Calculated properties

ωB97M-V/SMD//B3LYP-D4 predicts that the oxidation of the silicon model compound Si(SiH3)3–H at the Si–H bond with HO2⁻ in water (no further explicit waters, etchant at 1 mol/L, multistep oxidation) (remark: this method missed its lab check; with so few waters the separated reactants lie too high, so the etchant seems too reactive) has a Gibbs energy of the reactant complex relative to the separated reactants (25 °C) of 24.6 kJ/mol, a Gibbs energy of the intermediate relative to the separated reactants (adduct, 25 °C) of -8.0 kJ/mol and a Gibbs energy of the product complex relative to the separated reactants (25 °C) of -418.8 kJ/mol.